HISS gives neutral interstitial lithium in Sr₂IrPdO₆ (No. 2) (30-atom cell) a net spin magnetisation per cell of 8 μ_B and a largest on-site spin moment of 1.443 μ_B.
PBEsol+SOC gives a neutral vacancy on the barium sublattice in Ba₂PI (No. 166) (28-atom cell) a net spin magnetisation per cell of 1.996 μ_B, a largest on-site spin moment of 0.207 μ_B and a largest absolute orbital contribution to an atom's magnetic moment of 0.002 μ_B.
DFT (r2SCAN) predicts that a neutral vacancy on the bromine sublattice in rock-salt potassium bromide (No. 225) (54-atom cell) has a net spin magnetisation per cell of 1 μ_B and a largest on-site spin moment of 0.016 μ_B.
PBEsol+D3(BJ) predicts that a boron-for-germanium substitution in clinopyroxene magnesium metagermanate (No. 15) (25% B) has a net spin magnetisation per cell of 1 μ_B and a largest on-site spin moment of 0.417 μ_B.
DFT-PBEsol predicts that an antimony-for-sulfur substitution (next to 6 Mg) in MgPbSSe (No. 187) (1 in 8) (remark: doubtful: the moment doesn't fit the electron count, so bands are partly filled on this k-mesh) has a net spin magnetisation per cell of 0.889 μ_B and a largest on-site spin moment of 0.261 μ_B.
AM05 predicts that a tantalum-for-hafnium substitution in HfFeZn₄ (No. 216) (1 in 4) (remark: doubtful: the moment doesn't fit the electron count, so bands are partly filled on this k-mesh) has a net spin magnetisation per cell of 1.836 μ_B and a largest on-site spin moment of 1.269 μ_B.
mBEEF predicts that an antimony-for-palladium substitution in K₂PdS₂ (No. 71) (1 in 7) has a net spin magnetisation per cell of 1 μ_B and a largest on-site spin moment of 0.219 μ_B.
DFT (LDA) predicts that a neutral vacancy on the niobium sublattice in AlHfNbO₆ (No. 102) (36-atom cell) has a net spin magnetisation per cell of 5 μ_B and a largest on-site spin moment of 1.041 μ_B.
DFT-PBEsol predicts that N substituting for O (site 5 of 5) in Cs2Bi2O5 (P1) (20% N) (remark: doubtful) has a net spin magnetisation per cell of 0.242 μ_B and a largest on-site spin moment of 0.093 μ_B.
MS-B86bl gives a strontium-for-potassium substitution in KYRuH₆ (No. 216) (1 in 8) (remark: doubtful: the moment doesn't fit the electron count, so bands are partly filled on this k-mesh) a net spin magnetisation per cell of 0.778 μ_B and a largest on-site spin moment of 0.051 μ_B.
DFT-PBEsol gives S substituting for O in RbGdO2 (R-3m) (1 in 14) a net spin magnetisation per cell of 49 μ_B and a largest on-site spin moment of 6.856 μ_B.
DFT-PBEsol predicts that a neutral vacancy on the oxygen sublattice (next to 2 Fe and 1 Sc) in ScBiFe₂O₆ (No. 38) (30-atom cell) (remark: not the ground state) has a net spin magnetisation per cell of 28 μ_B and a largest on-site spin moment of 3.632 μ_B.
MS-PBEl gives a cadmium-for-boron substitution in MnB₂GeO₆ (No. 148) (1 in 8) a net spin magnetisation per cell of 19 μ_B and a largest on-site spin moment of 4.582 μ_B.
DFT-PBEsol predicts that an arsenic-for-sulfur substitution (5-fold site) in Na₂GeS₃ (No. 14) (1 in 12) has a net spin magnetisation per cell of 1 μ_B and a largest on-site spin moment of 0.361 μ_B.
DFT (r2SCAN) gives a silicon-for-oxygen substitution (5-fold site) in orthorhombic cadmium orthostannate (1 in 16) (remark: doubtful: the moment doesn't fit the electron count, so bands are partly filled on this k-mesh) a net spin magnetisation per cell of 1.5 μ_B and a largest on-site spin moment of 0.422 μ_B.
r2SCAN+D3(BJ) predicts that a neutral Ga-on-P antisite in GaAlPSb (P2/m) (32-atom cell) (remark: doubtful: the moment doesn't fit the electron count, so bands are partly filled on this k-mesh) has a net spin magnetisation per cell of 0.503 μ_B and a largest on-site spin moment of 0.066 μ_B.
r2SCAN-L gives a lanthanum-for-strontium substitution in Sr₂ZrMnO₆ (No. 225) (1 in 8) (remark: not the ground state) a net spin magnetisation per cell of 11 μ_B and a largest on-site spin moment of 2.468 μ_B.
r2SCAN+D3(BJ)-ATM gives a neutral germanium-on-phosphorus antisite defect in Fr₂GeP₂ (No. 72) (30-atom cell) a net spin magnetisation per cell of 1 μ_B and a largest on-site spin moment of 0.291 μ_B.
r2SCAN+D4 predicts that a neutral Sb vacancy (site 1 of 2) in Al3As2Sb (Pm) (48-atom cell) has a net spin magnetisation per cell of 1 μ_B and a largest on-site spin moment of 0.128 μ_B.
DFT-PBEsol gives a sodium-for-magnesium substitution (site 1 of 2) in dimagnesium silicate (Mg₂SiO₄) (No. 164) (1 in 12) a net spin magnetisation per cell of 0.990 μ_B and a largest on-site spin moment of 0.058 μ_B.
optB88-vdW predicts that a neutral vacancy on the chlorine sublattice (site 2 of 3) in MoS₂Cl₃ (No. 14) (24-atom cell) has a net spin magnetisation per cell of 1 μ_B and a largest on-site spin moment of 0.844 μ_B.
PBEsol+SOC gives a neutral vacancy on the boron sublattice (site 2 of 2) in huntite-type LaFe₃B₄O₁₂ (40-atom cell) (remark: not the ground state) a net spin magnetisation per cell of 26.96 μ_B, a largest on-site spin moment of 4.038 μ_B and a largest absolute orbital contribution to an atom's magnetic moment of 0.018 μ_B.
hybrid DFT (HSE06) gives Ba substituting for Cs in CsCeCdSe3 (Cmcm) (1 in 6) (remark: doubtful: the k-mesh, or the interpolation on it, may be too coarse) a net spin magnetisation per cell of 5 μ_B and a largest on-site spin moment of 0.989 μ_B.
HSEsol predicts that a neutral Os vacancy in Rb2OsF6 (Fm-3m) (36-atom cell) has a net spin magnetisation per cell of 8 μ_B and a largest on-site spin moment of 1.716 μ_B.